[r²SCAN+rVV10] monoclinic LiCd2InSe4 in Cm: In quadrupolar coupling constant C_Q (absolute value) = 138 MHz, highest-frequency In NQR line = 23.0 MHz
[r²SCAN+rVV10] tetragonal SrHgBr4 in I4_1/a: Br quadrupolar coupling constant C_Q (absolute value) = 209 MHz, highest-frequency Br NQR line = 107 MHz